adsorbate-free Ge(100) with buckled Ge-Ge dimers in a p(2×2) arrangement, N atom (in H3N2; bonded to H and N, and to Ge of the surface) of the adsorbed product of the step N2H4 → NHNH2* + H* (N2H4 dissociates at a bond to H), adsorbed at a surface density of 0.78 × 10¹⁴ per cm²
functional: PBEsol ΔSCF on r²SCAN+rVV10 geometries
remark: the product may have lower forms
N 1s core-level binding energy (CLBE, from the surface's pre-adsorption vacuum level, aligned to one measured peak): 404.09 eV

F-terminated monoclinic HfO₂(001) (7.6 bridging F/nm²), N atom (bonded to 3 F, and to Hf of the surface) of intact adsorbed NF3, adsorbed at a surface density of 0.95 × 10¹⁴ per cm²
functional: r²SCAN ΔSCF on r²SCAN+rVV10 geometries
remark: its lab check passed, but had no case like this; one of several forms of this termination; the surface is metastable, as it has a lower form; at best metastable, as a reacted form is lower; less sure, as electrons probably drifted into a level that the hole pulls down
N 1s core-level binding energy (CLBE, from the surface's pre-adsorption vacuum level, aligned to one measured peak): 413.60 eV

amorphous InGaZnO₄ surface with OH at an areal density of 6.9 nm⁻², N atom (in C8H19N2OW; bonded to C and W) of the adsorbed product of the step O-W(NtBu)2(NMe2)* + H2O → O-W(NtBu)2(OH)* + HNMe2 (earlier: W(NtBu)2(NMe2)2 binds at O-H and loses NMe2 as HNMe2), adsorbed at a surface density of 0.86 × 10¹⁴ per cm²
functional: HSE06 ΔSCF on r²SCAN+rVV10 geometries
remark: its lab check passed, but had no case like this; one small patch, and a learned potential made the glass; the surface is metastable, as it has a lower form; the product may have lower forms
N 1s core-level binding energy (CLBE, from the surface's pre-adsorption vacuum level, aligned to one measured peak): 402.56 eV

pristine β-Si₃N₄(101̄0), surface N atom (bonded to H and 2 Si; donating an H bond to N; level with the adsorbate-free surface's top heavy atom) beside reacted acetylacetone (enol) (split into C5H7O2 (on Si) and H (on N)), adsorbed at a surface density of 0.76 × 10¹⁴ per cm²
functional: r²SCAN ΔSCF on r²SCAN+rVV10 geometries
remark: its lab check passed, but had no case like this; other products may be lower
N 1s core-level binding energy (CLBE, from the surface's pre-adsorption vacuum level, aligned to one measured peak): 403.16 eV
N 1s binding energy shift relative to the substrate peak: -0.35 eV
N 1s initial-state shift vs. the substrate line: -0.68 eV
relaxation contribution to the N 1s chemical shift with respect to the substrate peak: 0.33 eV

pristine β-Ga₂O₃(010), N atom (in C4H12N2Si; bonded to 2 C and Si, and to Ga of the surface) of reacted SiH(NMe2)3 (split into C4H12N2Si (on Ga and O), H (on Ga) and C2H6N (on Ga)), adsorbed at a surface density of 0.73 × 10¹⁴ per cm²
functional: r²SCAN ΔSCF on r²SCAN+rVV10 geometries
remark: its lab check passed, but had no case like this; the surface is metastable, as it has a lower form; other products may be lower
N 1s core-level binding energy (CLBE, from the surface's pre-adsorption vacuum level, aligned to one measured peak): 405.60 eV

clean NiSi(010) (Pnma setting, b the shortest axis), N atom (in C6H18N3Sn; bonded to 2 C and Sn, and to Si of the surface; N-C 1.48 to 1.49 Å, N-Sn 2.39 Å, N-surface Si 1.86 Å) of reacted Sn(NMe2)4 (split into C6H18N3Sn (on Ni and Si) and C2H6N (on Si)), adsorbed at a surface density of 0.44 × 10¹⁴ per cm²
functional: PBEsol ΔSCF on r²SCAN+rVV10 geometries
remark: its lab check passed, but had no case like this; the thin slab distorts; the surface is metastable, as it has a lower form; other products may be lower
N 1s core-level binding energy relative to EF (calibrated against one experimental peak): 399.18 eV

clean Cu₂O(111), N atom (in C8H21N2Si; bonded to 2 C and Si) of reacted SiH2(NEt2)2 (split into C8H21N2Si (on Cu and O) and H (on Cu)), adsorbed at a surface density of 0.81 × 10¹⁴ per cm²
functional: r²SCAN ΔSCF on r²SCAN+rVV10 geometries
remark: its lab check passed, but had no case like this; another termination may be more stable; the surface is metastable, as it has a lower form; includes a rearrangement of the slab; other products may be lower
N 1s core-level binding energy (CLBE, from the surface's pre-adsorption vacuum level, aligned to one measured peak): 403.92 eV

hydroxylated monoclinic ZrO₂(1̄11) surface (4.5 bridging OH/nm²), N atom (bonded to 2 C and Si) of intact adsorbed SiH3(NiPr2), adsorbed at a surface density of 0.75 × 10¹⁴ per cm²
functional: PBEsol ΔSCF on r²SCAN+rVV10 geometries
remark: its lab check passed, but had no case like this; a bond of the surface opens
N 1s core-level binding energy (CLBE, from the surface's pre-adsorption vacuum level, aligned to one measured peak): 402.12 eV

NH/TiN(111) (1 ML, bulk-continuation N sites), surface N atom (bonded to H and 3 Ti, and to Al of the adsorbate; donating an H bond to N; 0.2 Å above the adsorbate-free surface's top heavy atom) beside intact adsorbed AlEt3, adsorbed at a surface density of 1.08 × 10¹⁴ per cm²
functional: RPBE ΔSCF on r²SCAN+rVV10 geometries
remark: its lab check passed, but had no case like this; an idealized termination
N 1s core-level binding energy relative to EF (calibrated against one experimental peak): 396.89 eV
N 1s binding energy shift relative to the substrate peak: -0.33 eV

(101̄0)-oriented GaN whose outermost Ga atoms each carry one NH₂ and whose outermost N atoms each carry one H, surface N atom (bonded to 3 H and Ga; donating an H bond to Cl, donating an H bond to N; 0.1 Å above the adsorbate-free surface's top heavy atom) beside reacted HCl (split into Cl (with no bond to the surface) and H (on N)), adsorbed at a surface density of 1.01 × 10¹⁴ per cm²
functional: r²SCAN ΔSCF on r²SCAN+rVV10 geometries
remark: its lab check passed, but had no case like this; other products may be lower
N 1s core-level binding energy (CLBE, from the surface's pre-adsorption vacuum level, aligned to one measured peak): 404.13 eV
N 1s binding energy shift relative to the substrate peak: 3.06 eV
N 1s initial-state shift vs. the substrate line: 1.38 eV
relaxation contribution to the N 1s chemical shift with respect to the substrate peak: 1.68 eV

W(110) surface with a 1/2 ML (2×1) oxygen overlayer in threefold sites, N atom (in C2H6N; bonded to 2 C, and to 2 W of the surface) of the adsorbed product of the step Ti(NMe2)4 → Ti(NMe2)3* + NMe2*, adsorbed at a surface density of 0.88 × 10¹⁴ per cm²
functional: RPBE ΔSCF on r²SCAN+rVV10 geometries
remark: its lab check passed, but had no case like this; the product may have lower forms
N 1s core-level binding energy relative to EF (calibrated against one experimental peak): 398.56 eV

α-cristobalite SiO2(101) with 4.9 single silanols per nm², N atom (in C7H17HfN2O2; bonded to 2 C and Hf; one of 2 alike) of the adsorbed product of the step O-Hf(NEtMe)3* + HCOOH → O-Hf(NEtMe)2(O2CH)* + HNEtMe (earlier: Hf(NEtMe)4 binds at O-H and loses NEtMe as HNEtMe), coverage 0.61 per nm²
functional: PBEsol ΔSCF on r²SCAN+rVV10 geometries
remark: its lab check passed, but had no case like this; the product may have lower forms
N 1s core-level binding energy (CLBE, from the surface's pre-adsorption vacuum level, aligned to one measured peak): 403.48 eV

Ir(111), with a quarter layer of O in fcc hollows (2×2), N atom (bonded to 2 C and Si) of intact adsorbed SiH3(NEt2), coverage 0.98 per nm²
functional: PBEsol ΔSCF on r²SCAN+rVV10 geometries
remark: its lab check passed, but had no case like this; at best metastable, as a reacted form is lower
N 1s core-level binding energy relative to EF (calibrated against one experimental peak): 398.32 eV

zinc-blende ZnS(110) at 1 ML H₂S (one per top Zn), a third of it split into SH and H, N atom (in C6H7N; bonded to 2 H and C, and to Zn of the surface; donating an H bond to S) of reacted aniline (bonded to the surface, from which H2S came loose), adsorbed at a surface density of 0.82 × 10¹⁴ per cm²
functional: PBEsol ΔSCF on r²SCAN+rVV10 geometries
remark: its lab check passed, but had no case like this; the surface is metastable, as it has a lower form; other products may be lower
N 1s core-level binding energy (CLBE, from the surface's pre-adsorption vacuum level, aligned to one measured peak): 404.69 eV

TiO₂(110) (rutile, clean surface), N atom (in C6H18HfN3; bonded to 2 C and Hf) of reacted Hf(NMe2)4 (split into C6H18HfN3 (on O and Ti) and C2H6N (on Ti)), adsorbed at a surface density of 0.87 × 10¹⁴ per cm²
functional: r²SCAN ΔSCF on r²SCAN+rVV10 geometries
remark: its lab check passed, but had no case like this; other products may be lower
N 1s core-level binding energy (CLBE, from the surface's pre-adsorption vacuum level, aligned to one measured peak): 403.79 eV

Co(0001) (clean surface), N atom (bonded to N, and to 3 Co of the surface) of intact adsorbed N2O, adsorbed at a surface density of 1.19 × 10¹⁴ per cm²
functional: PBEsol ΔSCF on r²SCAN+rVV10 geometries
remark: at best metastable, as a reacted form is lower
N 1s core-level binding energy relative to EF (calibrated against one experimental peak): 398.05 eV

clean GaAs(110), N atom (bonded to H and 2 Si, and to Ga of the surface) of intact adsorbed SiMe3(NHSiMe3), adsorbed at a surface density of 0.74 × 10¹⁴ per cm²
functional: HSE06 ΔSCF on r²SCAN+rVV10 geometries
remark: its lab check passed, but had no case like this
N 1s core-level binding energy (CLBE, from the surface's pre-adsorption vacuum level, aligned to one measured peak): 403.70 eV

hydroxylated bixbyite In2O3(111), with 3.4 bridging OH per nm², N atom (in C8H25HfN4; bonded to 2 C and Hf, and to In of the surface) of reacted Hf(NMe2)4 (turned into C8H25HfN4 (with H from the slab, on In and O)), coverage 0.56 per nm²
functional: HSE06 ΔSCF on r²SCAN+rVV10 geometries
remark: its lab check passed, but had no case like this; other products may be lower
N 1s core-level binding energy (CLBE, from the surface's pre-adsorption vacuum level, aligned to one measured peak): 402.14 eV

bare AlN(10-10), N atom (in C8H24N4Ta; bonded to 2 C and Ta; one of 2 alike) of reacted Ta(NMe2)5 (split into C8H24N4Ta (on Al and N) and C2H6N (on Al)), coverage 0.59 per nm²
functional: PBEsol ΔSCF on r²SCAN+rVV10 geometries
remark: its lab check passed, but had no case like this; other products may be lower
N 1s core-level binding energy (CLBE, from the surface's pre-adsorption vacuum level, aligned to one measured peak): 404.52 eV
N 1s binding energy shift relative to the substrate peak: 3.17 eV

Si0.5Ge0.5(100), with OH on each dimer's Si and H on its Ge, on alternate sides of the row, N atom (in C6H18N3Ti; bonded to 2 C and Ti; one of 3 alike) of the adsorbed product of the step O-H* + Ti(NMe2)4 → O-Ti(NMe2)3* + HNMe2, coverage 0.82 per nm²
functional: HSE06 ΔSCF on r²SCAN+rVV10 geometries
remark: its lab check passed, but had no case like this; one random arrangement of the alloy; the product may have lower forms
N 1s core-level binding energy (CLBE, from the surface's pre-adsorption vacuum level, aligned to one measured peak): 402.42 eV

amorphous Al₂O₃ sandwiched between TaN(001) electrodes with 4.8 additional O atoms/nm², N atom (bonded to 6 Ta at 2.17 to 2.29 Å; bonded to the added Ta; in the electrode's outer plane) at Ta on Al's site (2.4 Å into the amorphous Al2O3 from the electrode's outer plane) in a stack
functional: PBEsol ΔSCF on r²SCAN geometries
remark: atoms' shifts narrowly missed their lab check; one small model of the interface; the stack has a lower, rebuilt form
N 1s BE (vs. EF, calibrated to one measured line): 398.17 eV
N 1s binding energy shift with respect to the average peak position within the electrode without the defect: -0.26 eV
ΔE_init(N 1s) relative to the mean binding energy inside the electrode of the defect-free cell: -0.26 eV
N 1s BE shift due to core-hole screening, relative to the mean line inside the electrode with the defect absent: 0.00 eV

clean (100) facet of the cubic polymorph of TaN (distorted structure), N atom (in C6H18N3Sn; bonded to 2 C and Sn) of reacted Sn(NMe2)4 (split into C6H18N3Sn (on Ta) and C2H6N (on Ta)), adsorbed at a surface density of 0.65 × 10¹⁴ per cm²
functional: PBEsol ΔSCF on r²SCAN+rVV10 geometries
remark: its lab check passed, but had no case like this; the thin slab distorts; the surface is metastable, as it has a lower form; the slab is probably too thin, so it may be 0.4 eV off; other products may be lower; the hole is probably overscreened in this small cell
N 1s core-level binding energy relative to EF (calibrated against one experimental peak): 398.87 eV
N 1s binding energy shift relative to the substrate peak: 0.23 eV

stack of ZrO₂ (monoclinic, (010) orientation) between TiN(001) electrodes with its oxygen content raised by 5.5 atoms/nm², N atom (bonded to 4 Ti at 1.91 to 2.35 Å and 1 La at 2.35 Å; bonded to the added La; 0.3 Å into the electrode from the electrode's outer plane) at La on Ti's site (0.6 Å outside the electrode's outer plane) in a stack
functional: LAK ΔSCF on r²SCAN geometries
remark: atoms' shifts narrowly missed their lab check; one small model of the interface
N 1s BE (vs. EF, calibrated to one measured line): 395.75 eV
N 1s binding energy shift with respect to the average peak position within the electrode without the defect: -1.37 eV

Ti(0001) (clean surface), N atom (in C2H6N; bonded to 2 C, and to 2 Ti of the surface) of reacted SiMe2(NMe2)2 (split into C4H10NSi (on Ti), 2 × H (on Ti) and C2H6N (on Ti)), adsorbed at a surface density of 0.84 × 10¹⁴ per cm²
functional: PBEsol ΔSCF on r²SCAN+rVV10 geometries
remark: its lab check passed, but had no case like this; other products may be lower
N 1s core-level binding energy relative to EF (calibrated against one experimental peak): 398.73 eV

Mo(110) (clean surface), N atom (in C2H6N; bonded to 2 C, and to 2 Mo of the surface) of reacted W(NtBu)2(NMe2)2 (split into C10H24N3W (on Mo) and C2H6N (on Mo)), adsorbed at a surface density of 0.65 × 10¹⁴ per cm²
functional: RPBE ΔSCF on r²SCAN+rVV10 geometries
remark: its lab check passed, but had no case like this; other products may be lower
N 1s core-level binding energy relative to EF (calibrated against one experimental peak): 398.53 eV

Ta(110) (clean surface), N atom (bonded to 2 C, and to 2 Ta of the surface) of intact adsorbed pyridine, adsorbed at a surface density of 0.81 × 10¹⁴ per cm²
functional: r²SCAN ΔSCF on r²SCAN+rVV10 geometries
remark: its lab check passed, but had no case like this
N 1s core-level binding energy relative to EF (calibrated against one experimental peak): 398.60 eV

metal-insulator-metal stack (monoclinic HfO₂(001), TaN(001) electrodes), N atom (bonded to 1 Ta at 1.97 Å and 2 Hf at 2.02 to 2.08 Å; 0.2 Å from the defect's centre; 1.9 Å into the monoclinic HfO2(001) from the electrode's outer plane) at an O vacancy (2.0 Å into the monoclinic HfO2(001) from the electrode's outer plane) in a stack
functional: r²SCAN ΔSCF
remark: atoms' shifts narrowly missed their lab check; one small model of the interface; the stack has a lower, rebuilt form; atoms move off their sites
N 1s BE (vs. EF, calibrated to one measured line): 396.62 eV
N 1s binding energy shift with respect to the average peak position within the electrode without the defect: -1.09 eV

amorphous Al2O3 with 7.2 OH per nm², N atom (in a molecule with no bond to the surface; bonded to 2 C and Si; accepting an H bond from O) of intact adsorbed SiMe3(NEt2), coverage 0.90 per nm²
functional: PBEsol ΔSCF on r²SCAN+rVV10 geometries
remark: its lab check passed, but had no case like this; one small patch, and a learned potential made the glass; the surface is metastable, as it has a lower form
N 1s core-level binding energy (CLBE, from the surface's pre-adsorption vacuum level, aligned to one measured peak): 403.69 eV

clean C54 TiSi₂(001) surface, N atom (bonded to 2 C and Hf; one of 2 alike) of intact adsorbed Hf(NEtMe)4, adsorbed at a surface density of 0.64 × 10¹⁴ per cm²
functional: RPBE ΔSCF on r²SCAN+rVV10 geometries
remark: its lab check passed, but had no case like this; the thin slab distorts; the surface is metastable, as it has a lower form; the hole is probably overscreened in this small cell; a charge-transfer final state, so the main line may lie higher
N 1s core-level binding energy relative to EF (calibrated against one experimental peak): 398.22 eV

bilayer of a-Al₂O₃ on top of a-InGaZn₄O₇, added N atom (bonded to 1 Zn at 1.93 Å, 1 Ga at 1.94 Å and 2 Al at 1.95 to 2.03 Å; 1.2 Å into the amorphous Al2O3 from the interface) at an O vacancy with 2 N in place of 2 O beside it (charge 0; 1.3 Å into the amorphous Al2O3 from the interface) in a stack
functional: PBEsol ΔSCF on HSE06 geometries
remark: atoms' shifts narrowly missed their lab check; one small model of the interface; includes a wider rearrangement of the stack; atoms move off their sites
core-level N 1s binding energy (on a scale that puts the mean O 1s line of the amorphous Al2O3 at 531 eV, calibrated to one measured line of each element): 396.69 eV

Pd(111) (clean surface), N atom (in C6H18N3Ti; bonded to 2 C and Ti) of the adsorbed product of the step Ti(NMe2)4 → Ti(NMe2)3* + NMe2*, adsorbed at a surface density of 0.95 × 10¹⁴ per cm²
functional: PBEsol ΔSCF on r²SCAN+rVV10 geometries
remark: its lab check passed, but had no case like this; the product may have lower forms
N 1s core-level binding energy relative to EF (calibrated against one experimental peak): 397.87 eV